We ran r²SCAN on an O atom (neighbours Ga at 1.84 Å (which has 4 O), Zn at 1.94 Å (4 O), In at 2.09 Å (5 O); 2.54 Å from the defect) at interstitial H (charge 0; as H on metal; nearest metals Zn at 1.8 Å, Ga at 2.7 Å, Zn at 2.8 Å, Ga at 3.1 Å and Ga at 3.2 Å) in amorphous InGaZnO4 generated with a cooling rate of 3 K/ps (remark: a learned potential made the glass; this form is never the stable one in HSE06) and found that its integrated s spin density within the atom's PAW sphere is 0.005 electrons and its p-orbital spin population in the atom's PAW sphere is 0.044 electrons.
When an O atom (neighbours Ga at 1.80 Å (which has 4 O), Ga at 1.81 Å (3 O); 3.43 Å from the defect) at an O vacancy holding one H (charge 0; as H on metal; the missing O was bonded to 1 Ga and 3 Zn; nearest metals Zn at 1.7 Å, Zn at 2.0 Å, Ga at 2.2 Å, Zn at 2.7 Å and Ga at 3.3 Å) in a-Ga-Zn-O (cation ratio Ga:Zn = 1:1) is calculated with r²SCAN (remark: a learned potential made the glass; this form is never the stable one in HSE06), the integrated s spin density within the atom's PAW sphere is 0.004 electrons and the p-orbital spin population in the atom's PAW sphere is 0.097 electrons.
We ran LAK on r²SCAN geometries on a Ga atom (neighbours O at 1.81, 1.83, 1.84 and 2.02 Å; nearest metal Ga at 2.88 Å; 4.67 Å from the defect) at an O vacancy holding one H (charge 0; as H on metal; the missing O was bonded to 3 Ga; nearest metals Ga at 1.8 Å, Ga at 2.0 Å, Ga at 2.6 Å, Ga at 2.7 Å and Ga at 3.0 Å) in Ga2O3 in the amorphous phase (remark: a learned potential made the glass; it may ionize in a larger cell; this form is never the stable one in HSE06) and found that its integrated s spin density within the atom's PAW sphere is 0.008 electrons, its p-orbital spin population in the atom's PAW sphere is 0.006 electrons and its spin-up minus spin-down d occupation in the atom's PAW sphere is 0.004 electrons.